Simulation summary

Q: What does HSE06 on r2SCAN geometries give for Ta_Ti-doped TiO2 anatase (I41/amd) at 6.25% Ti-site occupancy (1.8×10^21 cm^-3) (without spin-orbit coupling, periodic arrangement of neutral dopant atoms, undoped bulk r2SCAN cell dimensions) (remark: not checked against measurements)?
A: The E_F − E_C is 0.550 eV.

Q: What does r2SCAN+rVV10 give for Ca/Hf co-doped zinc-blende Al0.75Sc0.25N (4.17% Ca and 4.17% Hf, as fractions of cation sites) (cell and ions relaxed to zero stress, single Al32Sc12Hf2Ca2N48 SQS cell)?
A: The ECN(Al) is 4.0, the mean bond length of aluminum atoms is 1.914 Å, the ECN(Sc) is 3.9, the mean bond length of scandium atoms is 2.066 Å, the ECN(Ca) is 4.0 and the mean bond length of calcium atoms is 2.239 Å.

Q: What does binary-encounter-Bethe (BEB) theory on G0W0 levels//ωB97X-D3(BJ) give for gaseous Mo(CO)4(SMe2) (name: tetracarbonyl(dimethyl sulfide)molybdenum) (remark: not checked against measurements)?
A: The total electron ionization (EI) cross-section maximum is 29.1 Å² and the electron impact energy at maximum σ_ion is 78 eV.

Task: estimate the r2SCAN result for an O atom (bonded to 2 Ga and 1 Zn; to 2 In and 2 Ga without the defect; 1.59 Å from the defect) at interstitial H (charge -1; as a hydroxyl; nearest metals In at 2.6 Å, In at 2.6 Å, In at 2.6 Å, Ga at 2.7 Å and Zn at 2.9 Å) in amorphous In-Ga-Zn oxide (In:Ga:Zn = 5:1:6) (remark: not checked against measurements; a learned potential made the glass; it may ionize in a larger cell; metals trap two of the electrons, and in HSE06 such forms are almost never as stable as charge +1; includes a lasting rearrangement of the glass; without the cell's charged background, about 0.2 eV higher per unit of positive charge; with the core hole its sign may differ).
Answer: O 1s BE shift (initial state only) vs. mean O BE of the defect-free film 0.28 eV and initial-state O 1s core-level shift (CLS) from the same atom's binding energy in the pristine structure -0.65 eV

Task: estimate the rev-vdW-DF2 result for the band of the bend of NH bonded to three Al (the highest in wavenumber of 3 such; one mode per cell) at the reacting site after the step N-H* + N-Hf(NH2)3* → (N)2Hf(NH2)2* + NH3 (earlier: HfCl4 binds at N-H and loses Cl as HCl, then NH3 replaces the grafted group's Cl with NH2, releasing HCl (three times)) on AlN(10-10) with all Al on-top sites singly occupied by NH2 and all N on-top sites by H (0.9 nm² per periodic cell) (remark: the product may have lower forms).
Answer: wave number (harmonic) 1058 cm-1

Q: What does scalar-relativistic CCSD(T) give for an isolated system of one neutral calcium atom and one neutral vanadium atom (head-on approach along the lowest potential curve found, at the stated c.m. energy) (remark: not checked against measurements)?
A: The apsis of the collision at 10 eV is 1.496 Å, the apsis of the collision at 100 eV is 0.934 Å, the apsis of the collision at 300 eV is 0.705 Å, the apsis of the collision at 1000 eV is 0.4858 Å and the apsis of the collision at 3000 eV is 0.3243 Å.

Q: What does DD-r2SCAN give for a F(O)-V(O) pair in alpha-quartz SiO2 (spin state with total moment 1 μB for defect charge +2 and 0 μB for defect charge +1, metastable form of the defect at charge +1) (remark: one charge is never the lowest (negative U); the pair isn't bound at some charges; such values missed their lab check)?
A: The ΔE_rel at q = +2, initial geometry q = +1 is 1.78 eV, the electron–phonon coupling strength (Huang–Rhys factor) in charge state +2, from the geometry of charge state +1 is 39, the effective phonon energy at charge +2, +2/+1 configuration coordinate is 40 meV, the ΔE_rel at q = +1, initial geometry q = +2 is 2.00 eV, the electron–phonon coupling strength (Huang–Rhys factor) in charge state +1, from the geometry of charge state +2 is 56 and the effective phonon energy at charge +1, +2/+1 configuration coordinate is 31 meV.

Q: What does r2SCAN molecular dynamics give for the recoil ejection of O from the surface of fluorinated bixbyite Y2O3(111) bearing 3.1 F per nm² in bridging sites (single trajectory, O bonded to 3 Y atoms of the slab and 0.55 Å lower than the highest atom, given 10.79 eV of kinetic energy along the outward normal, 1.94 nm² supercell, T = 0 K)?
A: The sphere-integrated magnetic moment on the O after 4.78 fs is 0.00 μB, the sphere-integrated magnetic moment on the O after 9.93 fs is 0.00 μB, the sphere-integrated magnetic moment on the O after 14.83 fs is 0.00 μB, the sphere-integrated magnetic moment on the O after 21.88 fs is 0.68 μB, the sphere-integrated magnetic moment on the O after 30.25 fs is 0.94 μB and the sphere-integrated magnetic moment on the O after 38.07 fs is 1.00 μB.

Task: estimate the PBE0-D3(BJ) on r2SCAN+rVV10 geometries result for the reaction Si-C + HCl → Si-Cl + H-C of one molecule with one Si-C bond in H-free a-SiO_xC_y with 9 at.% C (cell composition Si42C10O64) (at a 1.89 Å scissile bond chosen as representative, where the attacked silicon has 3 O and 1 C ligands and the leaving carbon binds 4 Si, its other bonds at 107°, 114° and 117° to this one) (remark: the same calculation in r2SCAN+rVV10 missed its lab check on reaction energies; the glass is a bond-switching model).
Answer: ΔE_r with respect to the isolated gas molecule and the empty glass host (exothermic if < 0) 1.79 eV

Task: estimate the result of a mean-field microkinetic model on optB88-vdW//rev-vdW-DF2 (worse than guessing on published processes) for thermal ALD of CoSi2 on Si-terminated CoSi2(111) from Co(EtCp)2, then Si2H6 (doses: 10 Pa for 2 s then 100 Pa for 10 s, with 5 s purges) (remark: this model missed its lab check; growth from the precursor alone may be false; the model has no sink for the precursor's carbon, so any that stays limits growth; no growth of CoSi2; that may be false, as this functional puts deposition too far uphill).
Answer: net areal density of Co atoms added per cycle at 100 °C 0.00 atoms/nm² and net areal density of Si atoms added per cycle at 100 °C 0.00 atoms/nm²

Task: estimate the r2SCAN result for a Zn atom (bonded to 4 O; 3.58 Å from the defect) at interstitial H (charge -1; as a hydroxyl; nearest metals Ga at 2.5 Å, Zn at 2.6 Å, Zn at 2.8 Å, Zn at 2.8 Å and Ga at 3.1 Å) in amorphous Ga-Zn oxide (Ga:Zn = 1:1) (remark: such values missed their lab check; a learned potential made the glass; metals trap two of the electrons; includes a lasting rearrangement of the glass).
Answer: zinc-67 quadrupolar coupling C_Q 21.3 MHz and asymmetry parameter of the nuclear quadrupole interaction 0.17

Q: What does harmonic transition-state theory on r2SCAN+rVV10//rev-vdW-DF2 give for the elementary step SiH2Br2* → SiHBr2* + H* on the Si-terminated ZrSi2(021) surface, axes c < a < b (remark: the same calculation in rev-vdW-DF2 missed its lab check on barriers)?
A: The lg(k_fwd/s⁻¹) at 200 °C is 11.9, the lg(k_fwd/s⁻¹) at 300 °C is 12.1, the lg(k_fwd/s⁻¹) at 400 °C is 12.2, the log10 of the reverse reaction rate per site in s⁻¹ at unit coverages and 300 °C is -0.3 and the log10 of the reactive sticking coefficient at 300 °C is -0.5.

Task: estimate the r2SCAN with half a core hole result for the O atom (of those within 4 Å) whose 1s level changes most at an O vacancy (charge 0) in a-In–Ga–Zn–O with cation ratio In:Ga:Zn = 2:1:2 (remark: such values missed their lab check; a learned potential made the glass; some sites may ionize in a larger cell; some sites include a lasting rearrangement of the glass).
Answer: average O K-edge XAS onset for the 3 atoms with 1 In and 2 Ga nearest neighbors (σ_abs = 0.25 Mb, 1 eV broadening, calibrated against the measured peak of ZnO) 531.84 eV, normalized first moment of the O K-edge absorption spectrum over 528–548 eV (1 eV broadening, calibrated to the measured ZnO peak, 27-site average) 538.74 eV, center of gravity of the O K-edge absorption spectrum between 528 and 548 eV (broadened by 1 eV, calibrated against the measured peak of ZnO, lowest of 27 sites) 538.15 eV, O K-edge absorption centroid (528–548 eV, 1 eV broadening, calibrated to the measured ZnO peak, maximum over 27 sites) 539.44 eV and 1-sigma spread of the intensity-weighted mean energy of the O K-edge absorption over 27 sites 0.35 eV

Q: What does rev-vdW-DF2 give for the band of the Ge-O stretch of OH bonded to Ge (4 modes per cell) at the reacting site before the step O-H* + HfCl4 → O-HfCl3* + HCl on OH/H-terminated Ge(100)-(2×1) (one of each per dimer, all OH on the same side of the dimer row) (1.3 nm² per periodic cell) (remark: not checked against measurements)?
A: The surface-normal component of the infrared intensity per cell is 89 km/mol.

Task: estimate the PBEsol on rescaled r2SCAN geometries result for an unsupported (111) film with a thickness of 1.18 nm, made of cubic Mo (Im-3m, no. 229) (13 layers of atoms, upper face decorated with ordered nitrogen adatoms at an areal density of 5.8 nm⁻²).
Answer: DOS at E_F per conductor atom 0.798 states/(eV atom)

Q: What does ωB97X-D3(BJ) give for the protonolysis reaction IrF6(g) + PH3(g) → Ir(PH2)F5(g) + HF(g) (remark: spin-contaminated; a ground state's spin is unsure; a species has a lower, rearranged form)?
A: The d(Ir–P) of the new bond in the first product is 2.29 Å, the Mayer bond order of the first product's new iridium–phosphorus bond is 0.93 and the Ir Hirshfeld charge (first product) is 0.60 e.